First-principles data

r2SCAN gives LaY5As6 (C2/m) a volume of 25.6 Å³ per atom.
rVV10 gives a sheet of Hf2Sn2PtSe10 (Cm) (1 layer) a calculated smallest direct gap of 0.949 eV.
vdW-DF gives chromium sulfide chloride (Pmmn) a largest spin moment on one atom of 3.098 μB.
PBEsol predicts that the (110) surface of RbNbS3 (Cmc21) (12.2 Å thin film) has a surface energy of 0.10 J/m².
PBEsol predicts that Te_{Cu} in CaCuO2 (P4/mmm) (substituted fraction x = 1/8) has a density of states within about 0.4 eV of the Fermi level of 0.138 states/eV per atom.
rVV10 predicts that a nanosheet of MgS2C2O6F6 (R-3) (2L) has a cleavage energy of 0.16 J/m².
PBEsol predicts that the (100) surface of YMnNiGe2 (I-4m2) (6.0 Å thin film) has a surface energy of 1.77 J/m².
rev-vdW-DF2 gives I_{S} in TaSnSSe3 (P3m1) (substituted fraction x = 1/4) (remark: doubtful: the average over energy may be far from the value at the Fermi level itself, and can even change the other way) a density of states within about 0.4 eV of the Fermi level of 0.336 states/eV per atom.